Crystal; Symmetry; Functional; Calculated band gap [eV]
TiZr₅N₆; P4/mmm; HSE06; 0.00